Formula, Case, Theory, Remark, E_ads of the molecule (negative = bound) [eV]
amorphous HfO2 with 6.7×10¹⁴ OH/cm², "(cyclopentadienyl)indium adsorbed on a full inhibitor layer of (dimethylamino)trimethylsilane (bound by SiMe3(NMe2) + H* → SiC3H9* + C2H7N; 2.5 per nm²), 1.19 nm² surface unit cell", optB88-vdW//r2SCAN+rVV10, not checked against measurements; one patch of a glass that a learned potential made, -0.81